## amorphous InGaZnO4 of low density (5.53 g/cm³), Zn atom (bonded to 4 O; 3.95 Å from the defect) at an O vacancy (charge +2; the missing O was bonded to 1 Ga and 3 Zn; nearest metals Ga at 2.3 Å, Zn at 2.6 Å, Zn at 3.1 Å, Zn at 3.5 Å and Ga at 3.6 Å)
r2SCAN meta-GGA results
remark: not checked against measurements; a learned potential made the glass; without the cell's charged background, about 0.2 eV higher per unit of positive charge; with the core hole its sign may differ
ΔEB(Zn 1s, initial state) with respect to the pristine-film Zn average: 0.43 eV
change in the atom's initial-state Zn 1s binding energy on introducing the defect: -0.01 eV